Computed values

Compound  Space group  Case  Functional  Remark  Result
Ti2Nb2CN3  P4/mmm  (110) surface plane, 10.8 Å thick film  r2SCAN  -  average nearest-neighbor distance ⟨dNN⟩ 2.109 angstrom; height difference between the highest and lowest nuclei in the film 8.919 angstrom; shortest interatomic distance d_min 2.021 angstrom
AuAl8  I4/mmm  -  SevenNet-l3i5 (machine-learned potential)  -  Voigt–Reuss–Hill shear modulus 6.52 GPa; E_VRH 19.03 GPa; second-order elastic constant C11 87.53 GPa; second-order elastic constant C12 82.00 GPa; second-order elastic constant C13 64.45 GPa; second-order elastic constant C33 106.1 GPa
Ti6Al2C  -  film with its surfaces parallel to the (111) planes, around 14 Å in thickness, indices relative to the ordered structure's axes  PBEsol+DMFT  -  maximum long-time d-shell magnetic moment in the paramagnetic phase 0.340 μB; max. d-shell μ_inst 1.644 μB
HfTiNi2  R-3m  (11-20) surface, 6.2 Å film  HSEsol  doubtful: it includes the strain energy of another functional's geometry  surface energy γ 2.27 J/m2
NbMo3Al2C2  P3m1  Si substituting for Al (next to 6 Al, 3 Mo and 3 Nb), 1 in 8  r2SCAN-L  -  density of states within about 0.4 eV of the Fermi energy 0.555 states/eV per atom
Hf6Zr2CN7  Pmmm  O substituting for N (site 5 of 5), 1 in 14  SevenNet-l3i5 (machine-learned potential)  -  energy of substitution -1.14 eV
ScPd5As  P4/mmm  gallium incorporated on the arsenic sublattice (Ga_As), 1 out of 4  PBEsol  -  energy of substitution -0.36 eV
YMnRuC2  I-4m2  cobalt incorporated on the ruthenium sublattice (Co_Ru), 1 out of 5  PBEsol  -  energy of substitution -0.96 eV
Pb3CdSnS5  R3m  -  PBEsol  -  computed smallest direct gap 0.216 eV
CrOCl  -  sheet  LAK  -  electron affinity (EA) 4.87 eV
BaCuAs  I4_1md  (100) surface plane, 8.8 Å thick film  r2SCAN+D3(BJ)+SOC  doubtful: it includes the strain energy of another functional's geometry  surface energy γ 1.04 J/m2
KLiTlSb  R3m  (11-20) surface plane, 4.7 Å thick film  LDA  -  electron affinity (EA) 3.18 eV